- Br₆CaCs₂Sr (C2/m): optB86b-vdW formation enthalpy -2.1 eV per atom
- Cu₃P (copper(I) phosphide) (P3̄m1): DFT (r2SCAN) crystal density 7.39 g/cm³, ΔE vs. competing phases 83 meV atom⁻¹, cohesive energy (E_coh) 3.78 eV per atom, DOS(EF) 0.13 per eV per atom [lab value: Cu3P (P63cm): density 7.147 g/cm³]
- CuHg₂InTe₄ (I4̄2m): r2SCAN+rVV10 rigidity modulus 16.7 GPa, Young modulus 44.8 GPa
- CaLiP (Pnma): DFT (r2SCAN) net magnetization 0.0 Bohr magnetons per atom